HSE06 predicts that an O vacancy plus added NH near the interface between amorphous SiO2 and the amorphous InGaZnO4 beneath it (1.6 Å into the amorphous SiO2 from interface 1) (remark: one site in one model; the passivant doesn't stay bonded at the defect; not checked against measurements) has an EB vs. free NH radical, positive if bound, constant charge +2 of 0.73 eV and a binding energy relative to an isolated NH radical (positive if bound) with the Fermi level at the valence band maximum of amorphous InGaZnO4 of 0.73 eV. HISS gives an O vacancy with added NH near the interface of GeO2 on Ge(001) (0.4 Å into the amorphous GeO2 from interface 1) (remark: one site in one model; not checked against measurements) an EB vs. free NH radical, positive if bound, constant charge 0 of 4.84 eV, a ΔEb (positive if bound) relative to a free NH radical for EF = E_VBM(Ge) of 4.84 eV, a binding energy (positive if bound) relative to a free NH radical, Fermi level at mid-gap of Ge of 4.84 eV and a binding energy of NH relative to the free radical (positive = bound), Fermi energy at the Ge conduction band edge of 4.84 eV. HISS gives an O vacancy with added NH near the interface of nitrided SiO2 on the polar faces of 4H-SiC (0.9 Å into the amorphous SiO2 from interface 1, the Si face, (0001), of 4H-SiC against nitrided SiO2) (remark: one site in one model; the passivant doesn't stay bonded at the defect; not checked against measurements) a binding energy (positive if bound) relative to a free NH radical (Fermi level at the CBM of 4H-SiC) of 6.86 eV. HISS gives an O vacancy plus added NH near the interface between amorphous ZrO2 and the amorphous Al2O3 beneath it (0.1 Å into the amorphous Al2O3 from interface 1) (remark: one site in one model; not checked against measurements) an EB vs. free NH radical, positive if bound, constant charge +1 of 4.48 eV, an EB vs. free NH radical, positive if bound, constant charge 0 of 7.08 eV and a NH binding energy referenced to the isolated radical (EF at the conduction band edge EC of amorphous ZrO2, positive if favorable) of 6.50 eV. r²SCAN gives an O vacancy with added NH near the interface of amorphous Al2O3 on amorphous SiO2 (1.2 Å into the amorphous Al2O3 from interface 1) (remark: one site in one model; not checked against measurements) an EB vs. free NH radical, positive if bound, constant charge 0 of 6.95 eV and a NH binding energy referenced to the isolated radical (EF at the conduction band edge EC of amorphous Al2O3, positive if favorable) of 6.95 eV. r²SCAN+rVV10 predicts that an O vacancy with added NH near the interface of amorphous HfO2 on single-layer WS2 (1.1 Å into the amorphous HfO2 from interface 1) (remark: one site in one model; the defect moves or rebonds away from this site; a lower structure may be missing; not checked against measurements) has a binding energy (positive if bound) relative to a free NH radical (Fermi level at mid-gap of monolayer WS2) of 3.04 eV and a binding energy (positive if bound) relative to a free NH radical (Fermi level at the CBM of monolayer WS2) of 4.75 eV. HISS gives an O vacancy with added NH near the interface of amorphous Al2O3 on β-Ga2O3(-201) (1.1 Å into the β-Ga2O3 from interface 1) (remark: one site in one model; not checked against measurements) an EB vs. free NH radical, positive if bound, constant charge 0 of 5.39 eV, a binding energy (positive if bound) relative to a free NH radical (Fermi level at mid-gap of β-Ga2O3) of 4.50 eV and a binding energy (positive if bound) relative to a free NH radical (Fermi level at the CBM of β-Ga2O3) of 5.39 eV.